First-principles data

At the r2SCAN+rVV10 level, a surface Hf atom (bonded to 6 O, and to F of the adsorbate; 1.6 Å below the adsorbate-free surface's top heavy atom) beside reacted F2 (split into F (on N) and F (on Hf)) on aminated monoclinic HfO$_2$(001) slab with 3.8 NH$_2$ and 3.8 OH per nm², both in bridge sites (adsorbate coverage of 0.95 per nm²) (remark: the surface is metastable, as it has a lower form; other products may be lower) shows a shortest bond length Hf-O of 2.01 Å, a longest bond length Hf-O of 2.25 Å and a bond length Hf-F (to the adsorbate) of 2.16 Å.